First-principles data

According to HSE06-D3(BJ)//r²SCAN+rVV10 with a CCSD(T) cluster correction, the etch step (*N)SiF3 + H(g) → *N• + SiHF3(g) (H• breaking the last Si-N back bond, from the Si side; once the site has reacted with 2 HF) on (0001) face of beta-Si₃N₄ bearing 6.0 fluorine atoms and 6.0 NH groups per square nanometer (1.50 nm² surface cell) (remark: this method missed its lab check on barriers; a lower path may exist; semilocal DFT tends to lower or remove radicals' barriers) has an activation barrier relative to the adsorbed reactants of 1.17 eV, a barrier height relative to the separated reactants of 1.15 eV, a reverse barrier from the adsorbed products of 0.58 eV and an effective activation energy Ea,eff (largest rise from any state to any subsequent state, desorption included) of 1.17 eV.
At the LAK on r²SCAN geometries level, an O atom (bonded to 3 Ga; 2.92 Å from the defect) at interstitial H (charge -1; as H on metal; nearest metals Ga at 1.5 Å, Ga at 2.7 Å, Ga at 2.9 Å, In at 3.2 Å and Ga at 3.3 Å) in In-Ga-O in the amorphous phase (In:Ga at. ratio 1:5) (remark: such values missed their lab check; a learned potential made the glass; usually not the lowest form at this charge; includes a lasting rearrangement of the glass) shows a ¹⁷O quadrupole coupling constant (C_Q) of 6.64 MHz.
According to RPBE at r²SCAN's lattice, interstitial C adjacent to a vanadium-for-Si substitution in 4H-SiC (P6₃mc) (4H, q = +1, point group C3v) (remark: the ground state's spin is unsure) has a bond length r(C–C) in the defect center of 1.335 Å.
At the PW6B95-D3(BJ)//ωB97X-D3(BJ) level, the gas-phase reaction of tetracarbonyl(cyclopentadienyl)tantalum with CH₃OH to form Ta(CH₃O)(CO)₄ and cyclopentadiene (remark: the same calculation in ωB97M-V missed its lab check on transition metals' reaction enthalpies) shows an enthalpy change from reactants to products at 298 K of 116.4 kJ/mol.